DFT results

Compound; Space group; Case; Theory; Remark; Result
free-standing (111) slab of polar orthorhombic (Pca21) Hf₀.₅Zr₀.₅O₂ with 3 cation layers; -; polar axis c, Hf and Zr in alternate planes, in-plane lattice relaxed, with areas as cut, bare; one-shot HSE06 on r²SCAN+rVV10 orbitals and geometries; "this method missed its lab check; the k-mesh can miss a band edge"; "depth of the bulk valence band maximum below the vacuum level of the positive polar face 7.42 eV; bulk-based ionization potential (IP) of the negative polar face 8.62 eV"
cubic TiN; #225; freestanding 0.57-nm-diameter nanowire oriented along the [110] direction, wire stoichiometry Ti₄N₄, 8 atoms in the 1D unit cell; PBEsol on rescaled r²SCAN geometries; -; "highest atom-resolved magnetic moment 0.54 μ_B; minimum local magnetic moment (negative if antiparallel to the largest) -0.54 μ_B; summed site magnetic moments Σm_i per 8-atom cell 0.00 μ_B"